Calculated properties

Calculations on tetragonal RbCuPS4 (I4/mcm) with r2SCAN+rVV10 yield a ΔE to next VB (same spin) of 0.00 eV.